| Compound | Symmetry | Theory | Result |
|---|---|---|---|
| Gd$_2$MoO$_{12}$Se$_3$ | #2 | DFT (r2SCAN) | elastic stiffness constant C$_{45}$ 5.2 GPa; elastic stiffness constant C$_{46}$ 1.5 GPa; elastic stiffness constant C$_{56}$ 4.9 GPa |
| Sc$_8$GeAs$_3$Se$_4$ | #166 | DFT (r2SCAN) | elastic stiffness constant C$_{11}$ 162 GPa; elastic stiffness constant C$_{12}$ 44.6 GPa; elastic stiffness constant C$_{13}$ 54.8 GPa; elastic stiffness constant C$_{33}$ 145 GPa; elastic stiffness constant C$_{44}$ 69.6 GPa; elastic stiffness constant C$_{14}$ -16.2 GPa |